Calculated properties

[HSE06] S_N near the interface of the Si3N4-capped polar faces of GaN, 3.9 Å deep in GaN, interface 1, Ga-face (0001) GaN/Si3N4 (remark: one site in one model; shallow levels aren't counted): stable charge across the gap of GaN = 1 e
[TASK] near-interface interstitial O atom in the SiO2-on-GaN(1-100) stack, 0.5 Å into the amorphous SiO2 from interface 1, bonded to 2 Si at charge 0 (remark: one site in one model; shallow levels aren't counted; the defect moves or rebonds away from this site): stable charge across the gap of GaN = 0.00 e
[r2SCAN] O vacancy with 2 F atoms added near the interface between Al2O3 and GaN(0001), a-Al2O3/GaN(000-1) N-face, interface 2, 1.1 Å into the a-Al2O3 (remark: one site in one model; shallow levels aren't counted): stable charge across the gap of GaN = 0.00 e
[HISS] oxygen-vacancy–fluorine complex near the interface of Al2SiO5-capped GaN(0001), a-Al2SiO5/GaN(000-1) N-face, interface 2, 1.1 Å into the a-Al2SiO5 (remark: one site in one model; shallow levels aren't counted): stable charge across the gap of GaN = 1 e